Relaxed structures from a DFT study of an O vacancy near the interface of amorphous Al2O3 on amorphous InGaZn4O7

They can include metastable forms and reference structures, such as a clean host or a free molecule. Learned potentials proposed many of the starting structures, and made any amorphous part.

A reaction's end (Al52Ga11H2In11O154Zn44), relaxed in r2SCAN:
274
Lattice="11 0 0 0 11 0 0 0 25.5228" pbc="T T T"
Al 3.62 1.356 0.036
Zn 3.564 4.406 0.05
Zn 0.547 1.337 0.206
O 5.52 3.914 0.165
O 8.552 7.748 0.156
Al 10.672 4.582 0.349
Zn 2.22 6.989 0.396
Zn 5.076 8.634 0.373
Ga 6.637 0.494 0.515
Zn 10.499 7.906 0.455
O 6.994 9.724 0.569
In 7.546 5.806 0.665
O 3.197 8.855 0.784
Zn 8.607 2.289 1.427
O 2.968 5.604 1.432
O 5.986 7.195 1.414
O 3.948 1.857 1.696
O 10.407 1.537 1.818
O 6.866 1.354 2.118
O 7.742 3.965 2.05
O 10.833 4.465 2.135
O 0.857 7.598 2.084
In 7.73 8.441 2.113
In 5.688 3.179 2.271
Zn 4.445 6.51 2.378
O 8.647 6.573 2.531
Zn 1.333 5.689 2.578
Zn 2.351 8.897 2.627
Zn 10.716 10.876 2.797
O 9.53 9.342 2.937
Ga 3.036 0.936 3.044
O 1.66 10.67 3.002
Zn 0.302 2.759 3.156
O 4.828 4.849 3.294
Zn 10.465 7.669 3.529
In 8.902 4.802 3.632
O 3.775 7.903 3.605
O 6.942 9.604 3.622
O 2.133 2.415 3.772
O 4.384 10.972 3.822
Zn 6.292 0.625 3.858
O 5.49 2.497 4.371
O 1.924 5.455 4.439
Zn 5.26 8.946 4.408
Ga 8.629 10.01 4.585
O 10.151 3.334 4.684
In 3.385 3.82 4.655
O 10.271 0.15 4.778
Zn 5.712 5.716 4.795
O 0.879 8.347 4.85
O 9.909 6.285 5
Zn 2.574 7.302 5.053
O 7.673 0.444 5.348
O 7.532 4.99 5.275
Zn 0.974 10.279 5.263
O 6.321 7.369 5.474
Zn 4.286 0.482 5.713
In 0.331 4.803 5.711
O 8.874 8.622 5.774
Zn 9.408 1.567 5.903
Ga 8.075 6.846 5.896
O 4.626 4.635 6.059
O 2.44 0.186 6.187
In 6.425 3.222 6.179
O 5.131 9.76 6.175
O 1.774 3.505 6.57
In 10.686 7.928 6.604
O 3.237 7.768 6.795
Zn 6.674 10.803 6.918
O 5.388 1.442 7.038
Zn 1.477 1.586 6.975
O 8.185 2.465 7.153
Zn 5.319 8.151 7.173
O 0.511 6.132 7.39
O 0.704 9.524 7.402
Zn 2.752 9.582 7.48
O 10.677 1.453 7.59
O 8.705 6.87 7.716
Zn 4.668 5.135 7.924
Zn 2.303 6.764 8.124
O 6.202 4.015 8.217
Ga 1.908 3.77 8.427
O 5.624 6.775 8.421
Zn 9.677 2.852 8.541
O 6.781 9.66 8.457
Zn 4.248 1.168 8.585
Zn 0.007 10.819 8.648
Zn 6.977 2.332 8.78
O 2.546 2.083 8.856
O 3.017 5.104 8.921
Zn 7.24 5.601 8.872
Zn 10.174 5.7 8.889
O 3.855 10.28 8.958
In 8.27 8.435 9.193
O 0.341 3.967 9.351
O 8.736 4.457 9.366
O 2.175 7.845 9.666
O 9.486 10.083 9.7
O 5.683 1.414 9.952
O 8.542 2.031 10.095
Zn 5.674 10.123 10.075
O 10.32 7.134 10.204
O 1.137 10.943 10.268
Zn 5.271 6.957 10.369
O 7.399 7.023 10.48
In 2.829 9.568 10.709
Ga 8.51 0.33 10.771
In 2.154 1.682 10.94
Zn 3.745 5.146 10.899
Ga 1.005 7.257 10.917
Ga 8.414 3.68 11.125
O 4.728 8.674 11.23
Zn 0.409 4.372 11.297
Ga 5.4 2.513 11.383
Zn 10.761 9.923 11.386
O 7.131 10.336 11.362
O 3.692 3.229 11.485
O 6.6 3.957 11.454
Zn 8.915 6.918 11.734
O 3.452 0.281 11.83
O 9.623 4.923 11.844
O 1.665 5.79 11.927
O 1.191 8.733 12.021
O 0.697 2.634 12.113
O 9.7 0.329 12.186
O 9.425 8.603 12.664
O 8.487 2.626 12.908
Zn 6.507 5.304 12.88
Zn 4.941 7.812 12.947
Zn 7.83 9.654 13.03
O 5.613 1.627 13.114
Ga 10.185 1.888 13.051
H 5.253 6.196 13.342
Al 4.097 0.564 13.414
Al 2.024 6.081 13.711
O 8.085 6.233 13.651
Zn 0.043 8.542 13.682
Zn 9.721 5.258 13.79
O 3.137 7.47 13.911
Zn 4.318 3.308 14.036
Ga 7.137 2.296 14.115
Zn 1.532 2.732 14.098
O 6.463 8.454 14.104
O 3.181 1.735 14.269
O 2.718 4.514 14.254
O 0.37 6.655 14.292
O 4.255 10.017 14.336
O 0.201 1.236 14.382
O 10.639 3.767 14.411
O 6.247 3.974 14.382
O 7.246 10.795 14.586
O 1.284 9.616 14.785
Al 2.906 8.918 14.917
Al 7.604 7.344 14.965
H 4.261 6.335 15.191
Al 5.841 9.855 15.235
Al 0.401 10.984 15.515
O 7.87 1.932 15.809
O 9.023 7.831 15.897
O 9.745 10.419 15.948
Al 8.182 0.221 16.005
Al 6.01 4.734 16.045
O 4.354 5.741 15.955
Al 10.79 3.791 16.13
Al 0.338 6.704 16.112
O 4.595 3.337 16.181
Al 2.904 4.425 16.169
O 6.713 6.42 16.152
O 1.512 3.244 16.277
O 1.933 6.026 16.261
O 5.357 0.233 16.545
O 10.192 5.45 16.622
O 3.205 8.436 16.581
O 6.37 8.959 16.683
O 0.956 0.515 17.02
O 7.489 4.221 16.985
Al 9.756 8.97 16.978
Al 4.852 1.843 17.112
O 0.374 8.232 17.062
O 9.892 2.9 17.28
Al 1.627 1.98 17.543
Al 8 2.575 17.541
Al 3.404 6.49 17.468
Al 8.66 5.4 17.587
O 7.756 0.032 17.74
Al 6.401 7.479 17.749
Al 1.956 8.723 17.828
O 3.307 1.559 17.944
O 3.167 4.704 17.96
Al 6.086 10.281 17.976
O 6.191 2.404 18.189
O 5.007 6.549 18.38
O 7.777 6.62 18.522
O 2.421 7.276 18.677
O 9.509 9.46 18.671
O 1.122 2.937 18.94
O 2.243 10.082 18.864
O 8.796 1.931 19.111
Al 10.226 3.091 19.134
O 9.207 4.612 19.137
O 5.937 8.832 19.051
Al 8.953 0.164 19.25
O 5.122 0.184 19.333
Al 3.358 0.391 19.285
Al 2.541 4.188 19.517
Al 5.761 3.114 19.73
O 6.46 4.718 20.042
Al 5.186 5.95 20.045
O 3.962 3.089 20.12
O 1.142 5.311 20.06
Al 10.006 8.542 20.078
Al 8.166 5.656 20.158
O 0.728 8.44 20.183
O 10.69 0.28 20.268
Al 2.004 6.994 20.362
Al 1.197 10.171 20.447
O 9.302 7.041 20.454
O 3.577 5.577 20.627
Al 5.03 8.659 20.566
O 7.772 10.81 20.561
O 2.462 0.448 20.818
Al 6.13 0.359 20.89
O 10.544 3.046 20.958
O 3.306 8.351 20.999
O 5.943 2.09 21.158
O 5.853 7.169 21.164
Al 0.574 4.39 21.43
Al 10.754 1.445 21.689
O 9.536 9.214 21.661
O 5.297 9.996 21.656
Al 4.289 2.631 21.861
O 2.187 3.782 22.037
O 8.377 5.567 22.021
O 1.832 6.643 22.149
Al 9.03 7.316 22.192
Al 8.413 10.495 22.241
O 0.949 10.101 22.383
O 9.239 1.141 22.533
Al 3.288 5.338 22.51
Al 2.356 0.338 22.613
O 3.982 1.152 22.783
O 4.72 4.093 22.812
Al 2.982 8.075 22.769
O 1.077 1.64 22.946
O 6.838 0.332 22.98
O 10.782 4.831 22.967
O 7.627 7.965 22.986
Al 5.977 7.226 23.071
O 4.217 6.828 23.154
Al 8.95 4.596 23.342
O 10.439 7.504 23.274
O 7.55 3.391 23.388
Al 10.616 9.322 23.39
Al 5.069 10.563 23.391
O 3.261 9.849 23.493
Al 7.896 1.673 23.552
Al 0.818 6.364 23.672
Al 1.651 3.279 23.78
O 8.961 9.958 23.909
Al 6.041 4.23 24
O 2.278 5.098 24.09
O 5.747 8.868 24.087
O 6.548 5.891 24.19
O 1.939 7.869 24.234
Al 7.696 8.891 24.555
O 3.039 2.752 24.75
Al 2.115 9.577 25.017
O 5.046 0.411 25.083
O 0.402 3.169 25.111
O 9.066 4.733 25.123
O 0.293 9.538 25.102
O 8 1.479 25.274
O 0.33 6.15 25.431
O 2.169 0.337 25.467

A reaction's end (Al52Ga11H2In11O154Zn44), relaxed in r2SCAN:
274
Lattice="11 0 0 0 11 0 0 0 25.5228" pbc="T T T"
Al 3.617 1.359 0.053
Zn 3.565 4.405 0.056
Zn 0.546 1.337 0.203
O 5.514 3.903 0.177
O 8.556 7.759 0.178
Al 10.677 4.586 0.357
Zn 2.243 6.973 0.377
Zn 10.508 7.909 0.45
Zn 5.08 8.639 0.384
Ga 6.64 0.505 0.527
O 7.001 9.736 0.586
In 7.552 5.82 0.673
O 3.199 8.849 0.795
Zn 8.605 2.309 1.434
O 2.974 5.607 1.447
O 5.99 7.204 1.437
O 3.945 1.867 1.714
O 10.408 1.552 1.828
O 6.864 1.367 2.133
O 7.739 3.982 2.065
O 10.835 4.474 2.145
O 0.851 7.607 2.099
In 7.731 8.454 2.127
In 5.685 3.192 2.281
Zn 4.445 6.519 2.393
Zn 1.333 5.703 2.582
O 8.657 6.59 2.56
Zn 2.346 8.895 2.622
Zn 10.694 10.892 2.793
O 9.525 9.356 2.96
O 1.651 10.67 3.044
Ga 3.031 0.946 3.054
Zn 0.299 2.774 3.168
O 4.828 4.861 3.316
Zn 10.457 7.672 3.533
O 3.769 7.911 3.623
O 6.938 9.616 3.639
In 8.897 4.814 3.65
O 2.128 2.42 3.793
O 4.377 10.984 3.839
Zn 6.288 0.638 3.873
O 5.484 2.51 4.388
Zn 5.254 8.962 4.413
O 1.917 5.465 4.451
Ga 8.626 10.024 4.605
O 10.149 3.354 4.698
In 3.381 3.832 4.666
O 10.267 0.165 4.791
Zn 5.707 5.725 4.822
O 0.878 8.362 4.865
O 9.903 6.304 5.027
Zn 2.57 7.308 5.07
Zn 1.008 10.303 5.176
O 7.528 5.002 5.297
O 7.66 0.449 5.373
O 6.322 7.382 5.489
Zn 4.269 0.492 5.728
In 0.326 4.819 5.729
O 8.872 8.645 5.804
Zn 9.396 1.57 5.927
Ga 8.08 6.863 5.909
O 4.609 4.647 6.084
O 2.417 0.18 6.195
In 6.412 3.231 6.198
O 5.108 9.765 6.187
O 1.757 3.511 6.587
In 10.694 7.951 6.612
O 3.221 7.758 6.824
Zn 6.65 10.807 6.939
Zn 1.46 1.583 6.989
O 5.364 1.45 7.055
O 8.17 2.476 7.167
Zn 5.295 8.147 7.169
O 0.506 6.147 7.41
O 0.723 9.478 7.503
Zn 2.747 9.591 7.49
O 10.66 1.46 7.607
O 8.698 6.89 7.734
Zn 4.64 5.123 7.965
O 6.193 4.032 8.233
Zn 2.27 6.788 8.17
Ga 1.885 3.76 8.441
O 5.608 6.771 8.419
O 6.753 9.669 8.484
Zn 4.224 1.172 8.606
Zn 9.665 2.863 8.564
Zn 0.006 10.831 8.668
Zn 6.963 2.346 8.799
Zn 7.255 5.619 8.848
O 2.512 2.068 8.854
Zn 10.186 5.716 8.934
O 2.99 5.093 8.954
O 3.849 10.271 8.977
In 8.296 8.486 9.176
O 0.331 3.977 9.375
O 8.732 4.477 9.37
O 9.471 10.129 9.717
O 2.306 7.724 9.806
O 5.662 1.435 9.966
O 8.518 2.057 10.104
Zn 5.667 10.207 10.116
O 10.368 7.145 10.239
Zn 5.397 7.215 10.297
O 1.146 10.932 10.275
O 7.437 7.067 10.451
In 2.831 9.554 10.739
Ga 8.511 0.373 10.824
H 4.771 5.779 10.837
In 2.139 1.658 10.966
Zn 3.349 5.079 10.998
Ga 1.03 7.241 11.015
Ga 8.388 3.701 11.141
Zn 0.387 4.375 11.343
O 4.747 8.702 11.302
Ga 5.379 2.55 11.398
O 3.644 3.188 11.437
Zn 10.745 9.953 11.409
O 7.123 10.38 11.395
O 6.577 3.988 11.462
O 3.49 0.27 11.816
O 9.605 4.944 11.843
Zn 8.923 6.952 11.752
O 1.708 5.748 11.98
O 1.175 8.773 12.026
O 0.703 2.642 12.126
O 9.729 0.394 12.197
O 9.414 8.652 12.654
O 8.466 2.647 12.905
Zn 6.509 5.316 12.943
O 5.614 1.665 13.125
Ga 10.185 1.954 13.108
H 5.161 6.161 13.054
Zn 4.895 7.807 13.061
Zn 7.796 9.647 13.055
Al 4.125 0.541 13.411
O 8.088 6.257 13.651
Zn 0.04 8.581 13.69
Zn 9.736 5.284 13.79
O 3.062 7.548 13.848
Al 2.057 6.087 14.032
Ga 7.136 2.361 14.142
Zn 1.566 2.727 14.124
Zn 4.344 3.251 14.126
O 6.467 8.423 14.149
O 2.761 4.441 14.228
O 0.272 6.677 14.22
O 3.175 1.673 14.262
O 4.282 10.003 14.343
O 0.215 1.244 14.398
O 10.593 3.741 14.403
O 6.249 4.015 14.424
O 7.239 10.768 14.613
O 1.282 9.629 14.817
Al 2.909 8.928 14.928
Al 7.647 7.347 14.997
Al 5.847 9.828 15.277
Al 0.408 0.003 15.541
O 7.861 1.932 15.812
O 9.133 7.819 15.866
Al 8.183 0.224 16.012
O 4.375 5.693 16.028
O 1.858 6.035 15.99
O 9.748 10.428 15.963
Al 10.791 3.789 16.128
Al 5.936 4.799 16.087
Al 0.211 6.74 16.053
O 4.578 3.246 16.183
Al 2.984 4.444 16.159
O 6.838 6.415 16.229
O 1.521 3.265 16.273
O 5.354 0.186 16.58
O 10.149 5.434 16.609
O 3.232 8.435 16.583
O 6.441 8.948 16.718
O 0.943 0.537 17.05
O 7.422 4.197 17.034
Al 9.784 8.986 16.994
Al 4.852 1.8 17.14
O 0.385 8.22 17.076
O 9.883 2.892 17.274
Al 3.534 6.5 17.416
Al 1.636 2.004 17.541
Al 7.984 2.566 17.558
Al 8.599 5.394 17.57
O 7.771 0.05 17.753
Al 6.447 7.483 17.799
Al 1.975 8.681 17.825
O 3.078 4.745 17.948
O 3.301 1.544 17.967
Al 6.115 10.274 18.004
O 6.184 2.358 18.225
O 5.053 6.568 18.44
O 7.811 6.63 18.578
O 2.454 7.226 18.636
O 9.506 9.45 18.687
O 1.116 2.942 18.945
O 2.242 10.052 18.859
O 8.804 1.932 19.128
Al 10.224 3.095 19.126
O 9.204 4.604 19.125
O 5.986 8.838 19.087
O 5.113 0.158 19.349
Al 8.962 0.166 19.264
Al 3.35 0.358 19.279
Al 2.52 4.193 19.498
Al 5.758 3.115 19.742
O 3.957 3.118 20.12
O 6.471 4.71 20.071
O 1.145 5.31 20.076
Al 5.203 5.947 20.087
Al 10.018 8.519 20.085
Al 8.195 5.644 20.17
O 0.743 8.421 20.173
O 10.691 0.271 20.281
Al 2.036 6.977 20.341
Al 1.199 10.154 20.44
O 9.349 7.011 20.49
O 3.581 5.594 20.648
Al 5.047 8.659 20.582
O 7.77 10.819 20.573
O 2.461 0.433 20.814
Al 6.121 0.361 20.892
O 10.546 3.048 20.964
O 3.318 8.352 20.995
O 5.922 2.087 21.172
O 5.862 7.172 21.201
Al 0.578 4.387 21.438
Al 10.753 1.447 21.689
O 9.534 9.206 21.666
O 5.304 9.997 21.677
Al 4.268 2.642 21.863
O 8.372 5.564 22.044
O 2.191 3.777 22.058
O 1.836 6.65 22.153
Al 9.033 7.31 22.211
Al 8.414 10.497 22.246
O 0.959 10.081 22.384
O 9.241 1.143 22.542
Al 3.289 5.348 22.521
Al 2.357 0.331 22.605
O 3.97 1.16 22.791
O 4.717 4.097 22.827
Al 2.976 8.082 22.765
O 6.841 0.334 23.006
O 1.074 1.628 22.955
O 10.789 4.83 22.979
O 7.633 7.957 23.015
Al 5.976 7.231 23.094
O 4.213 6.84 23.176
O 10.437 7.506 23.298
O 7.553 3.39 23.409
Al 8.956 4.591 23.354
Al 10.62 9.323 23.393
Al 5.071 10.573 23.403
O 3.262 9.857 23.507
Al 7.9 1.672 23.566
Al 0.82 6.367 23.673
Al 1.648 3.277 23.788
O 8.967 9.961 23.916
Al 6.04 4.229 24.011
O 2.281 5.104 24.104
O 5.753 8.877 24.106
O 6.537 5.892 24.219
O 1.937 7.877 24.24
Al 7.701 8.901 24.568
O 3.026 2.75 24.77
Al 2.118 9.58 25.025
O 5.046 0.42 25.1
O 0.395 3.169 25.117
O 9.069 4.74 25.137
O 0.295 9.549 25.109
O 8.009 1.484 25.291
O 0.34 6.153 25.441
O 2.172 0.332 25.516
